Calculated properties

Crystal & Symmetry & Case & Method & Result \\
\hline
tetragonal YIn₂AlN₄ & I-4 & - & DFT-PBEsol & static refractive index n(0) averaged over directions 2.611 \\
tetragonal CuInSiS₄ & I-4 & - & DFT-PBEsol & static refractive index n(0) averaged over directions 2.688 \\
tetragonal Na₂Li₂SSe & P4mm & - & DFT-PBEsol & static refractive index n(0) averaged over directions 2.068; optical anisotropy Δn (ne − no) -0.028 \\
triclinic Cs₂Bi₂O₅ & P1 & -0.75% uniaxial strain along [100] & DFT-r2SCAN & static refractive index n(0) averaged over directions 1.909 \\